Computed values

Compound, Space group, System, Method, Remark, Theoretical VBM–CBM gap [eV]
RbSrLaTeO6, F-43m, -1.6% biaxial strain in the (111) plane, HSE06@PBE, "doubtful: the cells may differ in a second way, such as a distortion that only some of them made, so their differences needn't come from the stated change", 4.8